elementary step CNH2* → CNH* + H* at the N/Ti-terminated (100) surface of TiN by rev-vdW-DF2 -> N-H distance in the transition state (breaking bond) 1.36 Å, magnitude of the transition state's imaginary frequency (rigid slab) 1466 cm-1, net Bader charge on the adsorbate in the transition state 0.02 e, zero-point correction to the forward barrier -0.16 eV
wurtzite gallium nitride [P6_3mc, hexagonal], Li_{Ga}-V_{N} associate, net spin 0 μB at charge +1 and 1 μB at charge 0 by DD-r2SCAN (remark: one charge is never the lowest (negative U); such barriers missed their lab check, and real ones can be far lower) -> Marcus capture barrier (electron capture at charge +1) 0.30 eV, classical capture barrier from the configuration-coordinate curves (hole capture at charge 0) 0.14 eV, Marcus capture barrier (hole capture at charge 0) 0.08 eV